We ran HSE06-D3(BJ)//r2SCAN+rVV10 with a ωB97M-V cluster correction on the etch step (*CH2)Si(CH3)3 + HF(g) + NH3(g) → *CH3 + NH3(g) + SiF(CH3)3(g) (HF breaking the last Si-C back bond, with NH3 as the proton's relay) on α-cristobalite SiO2(101) with 4.9 single silanols per nm² (1.63 nm² cell) (remark: not checked against measurements) and found that its combined adsorption energy E_ads of both molecules in the pre-reaction complex (negative if favourable) is -1.46 eV, its reaction energy ΔEr (free reactants → free products) is -1.20 eV, its relative energy of the adsorbed product state (separated reactants = 0) is -2.17 eV and its desorption energy E_des of both gas-phase products is 0.98 eV.